Task: estimate the RPBE on rescaled r²SCAN geometries result for a free-standing 1.18 nm thick (111) film of Mo (Im-3m) (13 atomic layers, with 5.8 N atoms/nm² adsorbed in an ordered layer on the top face, 300 K, current along [10-1]) (remark: not checked against measurements).
Answer: width-normalised ballistic conductance for a chemical potential shift of -0.2 eV 8.06 G₀/nm, width-normalised ballistic conductance for a chemical potential shift of -0.1 eV 8.20 G₀/nm, width-normalised ballistic conductance for a chemical potential shift of +0.1 eV 5.29 G₀/nm and width-normalised ballistic conductance for a chemical potential shift of +0.2 eV 5.29 G₀/nm